formula & space group & method & remark & highest phonon wavenumber at q = 0 (without LO–TO splitting) [1/cm] \\
\hline
tetragonal RhIrBaP$_{2}$ & I-4m2 & DFT (PBEsol) & without LO-TO splitting & 416 \\
Ta3NbC & C2/m & DFT (PBEsol) & without LO-TO splitting & 778 \\
Tl2GeF6 & Fm-3m & DFT (PBEsol) & without LO-TO splitting & 571 \\
tetragonal Sc$_{2}$Y$_{2}$Ge$_{2}$N & I4/mmm & PET-OMAD-S (machine-learned potential) & without LO-TO splitting & 527 \\
In5P4As & I-4 & DFT (PBEsol) & without LO-TO splitting & 336 \\
tetragonal Ni$_{4}$PdSc$_{5}$ & P4/mmm & DFT (PBEsol) & without LO-TO splitting & 295 \\
monoclinic GaIn$_{4}$PSb$_{4}$ & Cm & PET-OMat-S+D3(BJ) (machine-learned potential) & without LO-TO splitting & 294 \\
rhombohedral HfMnF$_{6}$ & R-3 & CHGNet 0.3.0 (machine-learned potential) & without LO-TO splitting & 624 \\
tetragonal Ni$_{4}$Ti & I4/m & MACE-MPA-0 (machine-learned potential) & without LO-TO splitting & 210 \\
TaPd2Cu & I4/mmm & PET-OMAD-S (machine-learned potential) & without LO-TO splitting & 209 \\
rhombohedral HgSnSe$_{2}$ & R3m & DFT-LDA & without LO-TO splitting & 195 \\
orthorhombic Cu$_{2}$SiSe$_{3}$ & Imm2 & PET-MAD-S 1.6 (machine-learned potential) & without LO-TO splitting & 430 \\
orthorhombic Mo$_{4}$NbTi & Cmmm & PET-OMat-S (machine-learned potential) & without LO-TO splitting & 254 \\
rhombohedral GaNiPdBa & R3m & MACE-MPA-0 (machine-learned potential) & without LO-TO splitting & 184 \\
trigonal GaTaHfC & P-3m1 & SevenNet-0 (machine-learned potential) & without LO-TO splitting & 571 \\
orthorhombic Cu$_{3}$VO$_{6}$ & Cmc2$_{1}$ & PET-OMat-S (machine-learned potential) & without LO-TO splitting & 867 \\